| crystal | space group | system | theory | substitution energy [eV] |
|---|---|---|---|---|
| Ca2Ir3O8 | R-3m | Na substituting for Ca, 1 in 4 | r2SCAN | 3.60 |
| PbTe2 | I4/mcm | P substituting for Te, 1 in 16 | MACE-MPA-0 (machine-learned potential) | 0.79 |